Formula  Symmetry  System  Functional  Remark  Result
In3GaAs4  P3m1  -  MACE-MPA-0 (machine-learned potential)  -  energy of formation -0.26 eV/atom
WTe2  -  atomically thin sheet  HSEsol  -  electron affinity 3.70 eV
PdRu3Si4  Amm2  -  MACE-MPA-0 (machine-learned potential)  -  volume 13.5 Å³/atom
GeSb2S4  I-4m2  -  MS2  doubtful: it includes the strain energy of another functional's geometry  energy relative to the R3m structure 28.85 meV/atom
Ti3MoSi3Ge  #6  -2% uniaxial strain parallel to [100]  r2SCAN+rVV10  -  density of states within about 0.2 eV of the Fermi level 0.514 states/eV per atom
Ba3Pb2O7  #139  -  PBEsol  doubtful  hole mass (harmonic mean over directions) 2.163 m_e
Li4AgBr5  #139  -  B3LYP  -  calculated smallest direct gap 4.963 eV
Fe3Co3Pd2Ni4  Cm  +2.4% uniaxial strain along [100]  PBEsol  -  lattice constant a 4.470 Å; lattice constant b 7.514 Å; lattice constant c 8.346 Å; density 9.529 g/cm³; mean distance to the nearest neighbour 2.466 Å; shortest distance from Ni to its first shell of neighbours 2.447 Å
Hf2TiCN2  #44  -  LDA  -  density of states within about 0.2 eV of the Fermi level 0.321 states/eV per atom
K2CuBiBr6  #225  -  RPBE  -  hole mass (harmonic mean over directions) 0.450 m_e
In2Ga2Sb3P  #160  under biaxial strain of +2% in the (0001) plane, other dimensions fixed  PBEsol+D3(BJ)  -  density of states at the Fermi level 0.111 states/eV per atom
ReSTe  F-43m  -  PBE  doubtful: the gap is so narrow that the bands may be crossed or inverted  calculated smallest direct gap 0.685 eV
PdNi  C2/m  -  LDA  -  net moment 0.50 μB/atom
Sn2GeSiO8  #6  (001) plane strained biaxially by +0.5%  r2SCAN+rVV10  -  hole mass (harmonic mean over directions) 1.570 m_e
Ti4CN3  #12  +0.8% uniaxial strain parallel to [100]  PBEsol  -  lattice constant a 9.999 Å; lattice constant b 2.981 Å; lattice constant c 5.167 Å; density 5.377 g/cm³; mean distance to the nearest neighbour 2.107 Å; shortest distance from C to its first shell of neighbours 2.100 Å
CuO  #131  [110]–[001] shear strain: +4.5%  PW91  -  density of states within about 0.2 eV of the Fermi level 0.561 states/eV per atom; mean Fermi velocity 2.915 10⁵ m/s